Calculations on TlSnF3 (R3m) with r2SCAN+rVV10 yield a net magnetic moment of 0.00 μB/atom.
Calculations on Na2ZnGeO4 (Pc) with r2SCAN yield a density of 3.89 g/cm³, an energy above competing phases of -20 meV/atom and a cohesive energy of 4.25 eV/atom.
Calculations on Mg3TeF4 (P-4m2) with HSE06 yield a calculated least direct gap of 2.72 eV and a calculated band gap with spin-orbit coupling of 2.38 eV.
Calculations on BaBi3 (Pm-3m, no. 221) with r2SCAN+rVV10 yield a volume of 33.3 Å³/atom.
Calculations on Dy2Pt4Ga3 (R-3m) with r2SCAN yield a volume of 19.4 Å³/atom.
Calculations on CrBeP4 (P2/m) with r2SCAN yield a net magnetic moment of 0.00 μB/atom.
With r2SCAN, we obtain for F3I2NaO4 (C2/m, no. 12) a calculated band gap of 3.76 eV.
With r2SCAN+rVV10, we obtain for Cl4CuLi3 (I4/mmm, no. 139) (remark: or more) a hole mass in the heaviest direction of 50 mₑ.
With r2SCAN, we obtain for RhSi3Tb (I4mm, no. 107) a formation energy of -0.81 eV/atom.
Calculations on AsCaHO4 (P1, no. 1) with HSE06 yield a calculated least direct gap of 5.92 eV.
With r2SCAN+rVV10, we obtain for Bi2Cu3K3 (R-3m, no. 166) a formation energy of -0.15 eV/atom.
Calculations on Ge3LuO9Rb3 (P2_12_12_1, no. 19) with r2SCAN yield a static dielectric constant of 7.3.
With r2SCAN+rVV10, we obtain for Ag2BaSe2 (P-3m1, no. 164) a volume of 26.2 Å³/atom.
With r2SCAN, we obtain for Ba2InO6Sb (Fm-3m, no. 225) a hole mass in the heaviest direction of 2.07 mₑ, a holes' distance to the next band at their edge of 0.00 eV, a least vertical distance from the electrons' band to the next, near its edge of 3.80 eV, a holes' least distance to the next band, among the states near their edge of 0.00 eV, a distance from the electrons' edge to the other spin's of 0.00 eV and a distance from the holes' edge to the other spin's of 0.00 eV.
Calculations on BaGe3KTe (Cmcm, no. 63) with r2SCAN+rVV10 yield a net magnetic moment of 0.00 μB/atom.
Calculations on BaFeH7Na (Pmn2_1, no. 31) with r2SCAN yield a density of 3.26 g/cm³ and a cohesive energy of 2.74 eV/atom.
With r2SCAN, we obtain for InLiSe (Aem2, no. 39) a mean electron effective mass of 0.39 m_e.
With r2SCAN, we obtain for YbCuBi (P63mc) a formation energy of -0.55 eV/atom.
With PBE, we obtain for AsAuSi (P2_13, no. 198) a density of 8.73 g/cm³, an energy above competing phases of 92 meV/atom, a cohesive energy of 3.55 eV/atom and a states at Fermi level of 0.13 per eV per atom.
Calculations on NaHg2TaF8 (P2/m) with HSE06 (remark: without LO-TO splitting) yield a highest zone-center phonon frequency of 698 cm-1.
With r2SCAN+U+rVV10, we obtain for Cl4HgMn (R-3m, no. 166) a calculated least direct gap of 2.61 eV.
Calculations on KPtTl (Pnma, no. 62) with anisotropic Eliashberg theory in PBEsol yield a superconducting temperature by anisotropic Eliashberg theory of 0.0 K.
With r2SCAN, we obtain for InLiSn4 (P4/mmm, no. 123) a formation energy of 0.02 eV/atom.
With rev-vdW-DF2, we obtain for NaH2S(SeH) (Pmc21) a formation energy of -0.34 eV/atom.